Computed values

According to r2SCAN meta-GGA, Ga₂Zn₂Ag₄Mg in C2/m has a V/N of 17 Å3/atom.

According to r2SCAN+U+rVV10, CaMn(HAsO₄)₂·2H₂O in P1̄ has an average Ca Bader charge of 1.66 e, an average Mn Bader charge of 1.60 e, an average H Bader charge of 0.64 e, an average As Bader charge of 2.83 e and an average O Bader charge of -1.27 e.

According to HSE06 hybrid DFT, RbLiPaTe4 in P21/m has a bandgap calculated with spin–orbit coupling (SOC) of 0.00 eV.

According to r2SCAN+rVV10, Ba2NiGe in R3m has a principal EFG component Vzz at the Ni site of 3.59 ×10²¹ V/m², a η of the EFG at Ni of 0.00, a magnitude of the Ni quadrupole coupling constant of 14.0 MHz, a highest NQR transition frequency for Ni of 7.02 MHz, a principal EFG component Vzz at the Ge site of -1.39 ×10²¹ V/m² and a η of the EFG at Ge of 0.00.

According to r2SCAN meta-GGA, GaTiSi in Cmcm has a V/N of 15 Å3/atom.

At the r2SCAN+rVV10 level, C₁₄H₁₆MgN₂O₁₂ in P1̄ shows a computed electronic band gap of 2.8 eV.

At the r2SCAN+SOC level, CdTlRbF₄ in I4mm shows a spin-splitting energy ΔE (VB) of 3 meV, a conduction-band spin splitting Δc of 0.00 meV and a spin-splitting coefficient αCB of 0.09 eV Å.

At the r2SCAN+U+rVV10 level, RbMgCoCl5 in C2/c shows an average Bader volume of Rb of 27.0 Å^3, an average Bader volume of Mg of 5.6 Å^3, an average Bader volume of Co of 13.0 Å^3 and an average Bader volume of Cl of 32.4 Å^3.

At the r2SCAN meta-GGA level, Rh₂ThB₂C in I4/mmm shows an imaginary dielectric function ε2 (interband only) at 0.5 eV of 5.4, an imaginary dielectric function ε2 (interband only) at 0.75 eV of 8.4, an imaginary dielectric function ε2 (interband only) at 1 eV of 13, an imaginary dielectric function ε2 (interband only) at 1.25 eV of 18, an imaginary dielectric function ε2 (interband only) at 1.5 eV of 21 and an imaginary dielectric function ε2 (interband only) at 2 eV of 21.

At the r2SCAN meta-GGA level, GaZn₂PdMg in Cmcm shows a real relative permittivity (n² − k²) at 633 nm of -7.1 and an imaginary part of the dielectric function at 633 nm of 26.

At the r2SCAN+rVV10 level, C₉H₂₀ClO₃PV in P1̄ shows a principal EFG component Vzz at the V site of 5.45 ×10²¹ V/m², a η of the EFG at V of 0.07, a magnitude of the V quadrupole coupling constant of 6.85 MHz, a highest NQR transition frequency for V of 1.47 MHz, a principal EFG component Vzz at the P site of 4.34 ×10²¹ V/m² and a η of the EFG at P of 0.25.

According to r2SCAN meta-GGA, Ca8Mg2Cu in C2/m has a small-sphere absorption in water over the 400–700 nm range of 59 μm²/μm³ and a small-sphere absorption in water over the 700–1350 nm range of 5.6 μm²/μm³.